Computed values

Calculations on RuO2 (space group P42/mnm) (+1% uniaxial strain along [110]) with PBEsol yield an average Poisson strain of -0.164 %.